formula & space group & theory & result \\
\hline
Cu3AgGe2Se2Te4 & P1 & PET-OMat-S (machine-learned potential) & G_H 15.14 GPa; Hill-averaged Young's modulus 41.12 GPa; Γ-point frequency of the computational cell's topmost phonon branch 217.7 1/cm; excess enthalpy over a mechanical mixture of Cmc21 Ag2GeSeTe2 and Cmc21 Cu2GeSeTe2 3.523 meV atom⁻¹; Poisson's ratio from the Hill-averaged bulk and shear moduli 0.358; polycrystalline longitudinal sound velocity 3.457 km s⁻¹ \\
AlIn2BNP3 & Cm & PBEsol & G_H 43.82 GPa; Hill-averaged Young's modulus 113.0 GPa; Γ-point frequency of the computational cell's topmost phonon branch 850.0 1/cm; excess enthalpy over a mechanical mixture of Cm Al3BNP3 and Cm In3BNP3 -44.25 meV atom⁻¹; Poisson's ratio from the Hill-averaged bulk and shear moduli 0.290; polycrystalline longitudinal sound velocity 5.802 km s⁻¹ \\
Pt4Pd3Al & I4/mmm & SevenNet-0 (machine-learned potential) & G_H 40.31 GPa; Hill-averaged Young's modulus 111.7 GPa; C11 198.1 GPa; C12 155.7 GPa; C13 148.0 GPa; C33 176.8 GPa \\
RbK2LaCl6 & R3 & PBEsol & G_H 4.80 GPa; Hill-averaged Young's modulus 13.00 GPa; C11 23.87 GPa; C12 15.21 GPa; C13 11.13 GPa \\